Calculated properties

LAK on r2SCAN geometries gives a Zn atom (bonded to 5 O at 1.95 to 2.12 Å) in amorphous In-Ga-Zn oxide (In:Ga:Zn = 3:1:2) (defect-free, quenched sample 4) (remark: such values missed their lab check; a learned potential made the glass) a zinc-67 quadrupolar coupling C_Q of -19.4 MHz.